MACE-MPA-0 (machine-learned potential) predicts that a cadmium-for-aluminum substitution (CdAl) (8-fold site) in tetragonal MnFe₄Al₃ in P4/mmm (1-in-12 replacement) has a substitution energy of 2.37 eV.
HSE06 predicts that an iron-for-chromium substitution (FeCr) in C15 NbCr₂ (1-in-16 replacement) has a substitution energy of 0.56 eV.
PET-OMAD-S (machine-learned potential) gives a germanium-for-bismuth substitution (GeBi) in triclinic La₆Bi₂AsTe₃ in P1̄ (1-in-6 replacement) a substitution energy of -0.05 eV.
LDA gives a silicon-for-tin substitution (SiSn) (site 1 of 2) in tetragonal ordered Sn₀.₅Ge₀.₅ in P4̄m2 (1-in-16 replacement) a substitution energy of 0.13 eV.